Calculated properties

formula	symmetry	case	functional	minimum Br-Mo distance [angstrom]	minimum Br-N distance [angstrom]	distance from Br to the nearest ideal N lattice site (vacant) [angstrom]	Br displacement from the center of the nearest Mo vacancy [angstrom]
MoN (molybdenum mononitride)	Pnma	one Br atom captured by the Mo monovacancy, Br surrounded by 5 Mo and 6 N, with matrix N pushed off the regular sites	r²SCAN	2.37	2.70	0.71	1.5